crystal  system  theory  remark  result
V_O + Cl near the HfSiO4/Si(001) interface  0.4 Å from the upper (001) face of Si, interface 1, into amorphous HfSiO4  r2SCAN  one site in one model; not checked against measurements  E_b vs. free Cl atom (E_F = E_V of Si, positive if bound) 3.02 eV; E_bind (isolated Cl atom reference, E_F = E_V + E_g/2 of Si, > 0 if bound) 2.65 eV; Cl binding energy with respect to the isolated atom, Fermi energy at the conduction-band edge of Si (positive if binding is favourable) 2.27 eV
a Ge dangling bond (backed by three Ge) with added Cl near the interface of Al2O3 on Ge(001)  0.3 Å into the Ge from interface 1, the upper (001) face of Ge against Al2O3  r2SCAN  one site in one model; includes a wider rearrangement of the stack; the site was built around H, so may be tight; a lower structure may be missing; the passivant also bonds to other atoms; not checked against measurements  E_b vs. free Cl atom (E_F = E_V of Ge, positive if bound) 1.34 eV; E_bind (isolated Cl atom reference, E_F = E_V + E_g/2 of Ge, > 0 if bound) 1.47 eV; Cl binding energy with respect to the isolated atom, Fermi energy at the conduction-band edge of Ge (positive if binding is favourable) 1.60 eV
defect complex of an oxygen vacancy and an added chlorine atom near the a-La2O3/a-SiO2 heterointerface  z = 0.5 Å into amorphous La2O3, with z = 0 at interface 1  HSE06  one site in one model; a nearby site is lower; a lower state of another sort isn't counted; a lower structure may be missing; not checked against measurements  dissociation energy for release of a free Cl atom, E_F = E_VBM of a-La2O3 2.73 eV
near-interface V_O plus Cl for SiO2 on Si3N4  z = 0.2 Å into amorphous Si3N4, with z = 0 at interface 1  HISS  one site in one model; not checked against measurements  E_b(Cl) at constant q = 0 (vs. free Cl atom, E_b > 0 means bound) 1.24 eV